{"compound": "S3 Sb2", "space_group": "C2/m, #12", "system": "native antimony interstitial, in the growth regime where the defect forms most readily", "method": "r2SCAN+rVV10 with HSE06 band edges", "remark": "further charges may be stable", "formation energy with Fermi level at valence band top (charge +3) [eV]": -2.04, "formation energy with Fermi level at valence band top (charge +2) [eV]": -0.71, "formation energy with Fermi level at valence band top (charge +1) [eV]": -0.27}
{"compound": "Ag2 F8 Pd1 Sn1", "space_group": "P-1, #2", "system": "(110) face, top layer F, then F and F, from the bulk band edges", "method": "DFT-HSE06", "ionization energy [eV]": 7.8}
{"compound": "ordered ZnGe0.5Si0.5P2", "space_group": "I-4, #82", "system": "germanium vacancy", "method": "r2SCAN with HSE06 band edges", "remark": "further charges may be stable", "zero phonon line (electron capture at charge +1) [eV]": 1.14, "relaxation energy (electron capture at charge +1) [eV]": 0.44, "mean phonon energy (electron capture at charge +1) [meV]": 28, "lower bound on the Huang Rhys factor (electron capture at charge +1)": 16.0, "classical barrier to nonradiative capture (electron capture at charge +1) [eV]": 0.27, "emission peak if radiative (electron capture at charge +1) [eV]": 0.69}
{"compound": "TiP-type ZrAs", "space_group": "P63/mmc, #194", "system": "(10-11) face, top layer Zr, then As", "method": "DFT-r2SCAN", "work function [eV]": 3.2}
{"compound": "zinc-blende GaP", "space_group": "F-43m", "system": "vacancy of Ga next to a vacancy of P", "method": "DFT-HSE06", "remark": "the host may rearrange around v_Ga–v_P(-4)", "transition level above valence band (-3/-4) [eV]": 2.14, "transition level below conduction band (-3/-4) [eV]": 0.10}
{"compound": "K2PtBr4", "space_group": "P4/mmm", "system": "(111) surface, ending in Br over K2PtBr2", "method": "r2SCAN+rVV10", "outer atoms move out from slab middle (Br) [Å]": 0.00}
{"compound": "Co2 Ga1 Zn1", "space_group": "I4/mmm, #139", "system": "(112) face, top layer Co2 Ga1 Zn1, then Co2 Ga1 Zn1", "method": "DFT-r2SCAN", "moment within spheres of topmost atoms (Co) [μB]": 1.62}
{"compound": "La2Zr2O7", "space_group": "Fd-3m", "system": "neutral O vacancy, site 48f at 0.42 0.12 0.12, O-rich", "method": "DFT-r2SCAN", "formation energy [eV]": 6.6}
{"compound": "Al1 O6 Sb1 Zr1", "space_group": "P42nm, #102", "system": "(111) face, top layer AlO2, then O and Zr", "method": "DFT-r2SCAN", "work function [eV]": 7.5}
{"compound": "As4 Ca5 P4", "space_group": "C2/m, #12", "system": "(010) face, top layer Ca, then CaAs2, from the bulk band edges", "method": "DFT-HSE06", "electron affinity [eV]": 2.4}
{"compound": "Rb2 S2", "space_group": "P-62m, #189", "system": "oxygen-on-sulfur substitution, crystallographic site 2e, x/a = 0, y/b = 0, z/c = 0.32", "method": "r2SCAN+rVV10 with HSE06 band edges", "transition level above valence band (+1/0) [eV]": 0.89, "transition level below conduction band (+1/0) [eV]": 1.78}
{"compound": "C54 TiSi2", "system": "(111) face, top layer Si, then Si and Ti", "method": "DFT-r2SCAN", "work function [eV]": 4.5, "measured": "TiSi2 (Fddd): work function 3.95 eV"}